First-principles data

- SiO2(101) (α-cristobalite, single SiOH: 4.9 nm⁻²), F atom (bonded to Sn; one of 2 alike) of intact adsorbed SnF4, surface coverage 0.61 nm⁻²: HSE06 ΔSCF on r2SCAN+rVV10 geometries (remark: not checked against measurements) core-level F 1s binding-energy shift (relative to F bonded to Sn in gaseous SnF4) -2.20 eV